| compound | system | method | remark | core-level Hf 4f7/2 binding-energy shift (relative to the substrate's own line) [eV] | initial-state part of the Hf 4f7/2 shift (relative to the substrate's own line) [eV] | final-state (screening) part of the Hf 4f7/2 shift (relative to the substrate's own line) [eV] |
|---|---|---|---|---|---|---|
| bare monoclinic HfO2(-111) | surface Hf atom (bonded to 6 O, and to F of the adsorbate; 1.2 Å below the adsorbate-free surface's top heavy atom) beside reacted hexafluoroacetylacetone (enol) (split into C5HF6O2 (on Hf) and H (on O)), coverage 0.76 per nm² | r2SCAN ΔSCF on r2SCAN+rVV10 geometries | its lab check passed, but had no case like this; other products may be lower; less sure for a transition metal in a compound | 0.27 | 0.20 | 0.07 |